DFT results

| Crystal | System | Functional | Remark | Result |
|---|---|---|---|---|
| an isolated pair of neutral H and Mg atoms | lowest electronic state found, relative to the separate atoms | scalar-relativistic r2SCAN | not checked against measurements | interaction energy (1.2 Å apart) 0.821 eV; interaction energy (1.3 Å apart) -0.233 eV; interaction energy (1.4 Å apart) -0.908 eV |
| two-atom system of uncharged B and Ar in free space | lowest electronic state found, relative to the separated-atom limit | scalar-relativistic MP2 | not checked against measurements | interaction energy (0.3 Å apart) 965.9 eV; interaction energy (0.35 Å apart) 672.4 eV; interaction energy (0.4 Å apart) 483.1 eV; interaction energy (0.45 Å apart) 358.5 eV; interaction energy (0.5 Å apart) 274.7 eV; interaction energy (0.6 Å apart) 173.7 eV |
| an isolated pair of neutral Cl and Xe atoms | lowest electronic state found, relative to the separate atoms | scalar-relativistic MP2 | not checked against measurements | interaction energy (0.4 Å apart) 2998.6 eV; interaction energy (0.45 Å apart) 2186.7 eV; interaction energy (0.5 Å apart) 1645.9 eV; interaction energy (0.6 Å apart) 975.1 eV; interaction energy (0.7 Å apart) 590.4 eV; interaction energy (0.8 Å apart) 379.8 eV |
| two-atom system of uncharged Ta and Ir in free space | lowest electronic state found, relative to the separated-atom limit | scalar-relativistic LDA | not checked against measurements | interaction energy (0.45 Å apart) 7402.2 eV; interaction energy (0.5 Å apart) 5202.2 eV; interaction energy (0.6 Å apart) 2621.3 eV; interaction energy (0.7 Å apart) 1418.6 eV; interaction energy (0.8 Å apart) 801.0 eV; interaction energy (0.9 Å apart) 463.3 eV |
| two-atom system of uncharged Mg and W in free space | lowest electronic state found, relative to the separated-atom limit | scalar-relativistic Hartree-Fock | not checked against measurements | interaction energy (0.6 Å apart) 704.5 eV; interaction energy (0.7 Å apart) 410.7 eV; interaction energy (0.8 Å apart) 257.2 eV |
| an isolated pair of neutral Te and Tl atoms | lowest electronic state found, relative to the separate atoms | scalar-relativistic LDA | not checked against measurements; lacks spin-orbit coupling, which matters here | interaction energy (1.2 Å apart) 145.6 eV; interaction energy (1.3 Å apart) 93.77 eV; interaction energy (1.4 Å apart) 60.56 eV; interaction energy (1.5 Å apart) 38.95 eV; interaction energy (1.6 Å apart) 24.67 eV; interaction energy (1.8 Å apart) 8.706 eV |
| two-atom system of uncharged B and Rb in free space | lowest electronic state found, relative to the separated-atom limit | scalar-relativistic r2SCAN | not checked against measurements | interaction energy (1.5 Å apart) 5.937 eV; interaction energy (1.6 Å apart) 4.040 eV; interaction energy (1.8 Å apart) 1.659 eV; interaction energy (2 Å apart) 0.305 eV; interaction energy (2.2 Å apart) -0.462 eV; interaction energy (2.4 Å apart) -0.850 eV |
| two-atom system of uncharged Ar and Rh in free space | lowest electronic state found, relative to the separated-atom limit | scalar-relativistic PBE0 | not checked against measurements | interaction energy (0.25 Å apart) 8600.3 eV; interaction energy (0.3 Å apart) 5717.3 eV; interaction energy (0.35 Å apart) 3948.5 eV; interaction energy (0.4 Å apart) 2743.3 eV; interaction energy (0.45 Å apart) 1968.3 eV; interaction energy (0.5 Å apart) 1451.7 eV |